First-principles data

monoclinic HfO2 (P21/c), Nb on Hf's site next to Y on Hf's site, charge -1, spin 1/2, about C1 symmetry, nucleus: Nb with 7 O at 2.00 to 2.26 Å, part of the defect and with the most spin / HSE06 (remark: transition-metal guests' couplings missed their lab check; much of the isotropic part may be the PAW potential's error; the PAW potential put a test molecule's isotropic part far off; the orbital term is left out, and may be large) / ⁹³Nb Fermi contact hyperfine coupling a_iso: -254 MHz